First-principles data

Task: estimate the DFT (LDA) result for CeOSe (F-43m) (remark: doubtful).
Answer: effective mass of electrons 3.59 m_0

Q: What does DFT-PBEsol give for InGa3P2As2 (Pmm2) (+0.5% biaxial strain in the (001) plane)?
A: The distance from arsenic to the furthest atom in its first coordination sphere is 2.591 Å and the strain along the (001) plane normal is -0.478 %.